A C atom (in a molecule with no bond to the surface; bonded to O and Co; one of 2 alike) of intact adsorbed CoCp(CO)2 on α-cristobalite SiO2(101) with 4.9 Q³ silanols/nm² (coverage 0.61 per nm²) was studied in HSE06 ΔSCF on r2SCAN+rVV10 geometries (remark: its lab check passed, but had no case like this), where its BE(C 1s) relative to E_vac of the surface prior to adsorption (single-line experimental calibration) equals 293.60 eV.